Calculated properties

WGe₂ [I4/mmm] by LDA (remark: doubtful: it includes the strain energy of another functional's geometry) => energy relative to the P6222 structure -86.32 meV/atom
ZrGe₂ [P6/mmm] by PET-OMAD-S (machine-learned potential) => energy relative to the P6222 structure 427.8 meV/atom
α-cristobalite SiO₂ by rigid-ion Morse (force field) => energy relative to the P6222 structure 46.20 meV/atom
TaGe₂ [I4/mmm] by WC (remark: doubtful: it includes the strain energy of another functional's geometry) => energy relative to the P6222 structure 43.98 meV/atom